Calculated properties

RPBE//r²SCAN+rVV10 predicts that the etch step *MoCl2 + *Cl → MoCl3(g) (the Mo is an adatom, and takes Cl from the terrace) on Mo(110) at a terrace loading of 5.4 Cl/nm² (A = 1.12 nm² per surface cell) (remark: not checked against measurements; a structure isn't fully relaxed) has an E_rxn to the adsorbed product state of 0.49 eV.
r²SCAN+rVV10//rev-vdW-DF2 predicts that loss of one I atom from adsorbed SiFI₂ to the surface, forming SiFI* and I*, on Si-terminated MoSi₂(112) in the tetragonal phase (remark: not checked against measurements) has a ΔE of reaction with adsorbates at infinite separation of -0.37 eV.
HSE06-D3(BJ)//r²SCAN+rVV10 predicts that the reaction GaCH3* → Ga* + CH3* (decomposition of an adsorbed fragment; the group's CH3 moves to a surface Ge atom that is two bonds from its site) bridging the two atoms of one dimer (Ge and Ge) on otherwise clean silicon (001)-(2×1) surface whose top atomic layer is germanium (lateral cell area of 2.36 nm²) (remark: not checked against measurements; the initial surface has a lower form; the surface rearranged as it relaxed) has an energy change of the reaction of -0.94 eV.
optB88-vdW//rev-vdW-DF2 predicts that the reaction SiHN(C(CH3)(NCH3))(CH3)* → SiN(C(CH3)(NCH3))(CH3)* + H* on Si-terminated MnP-type RhSi(011) (axes b < a < c) (remark: not checked against measurements) has a ΔE of reaction with adsorbates at infinite separation of -0.02 eV.